At the vdW-DF-C09 level, L10 IrMn (space group P4/mmm) (+1.5% uniaxial strain along [001]) shows a density of states within about 0.4 eV of the Fermi level of 1.106 states/eV per atom and a largest spin moment on one atom of 2.533 μB.
According to HSE06, trigonal Li3O (space group No. 162) has a density of states within about 0.2 eV of the Fermi level of 0.066 states/eV per atom.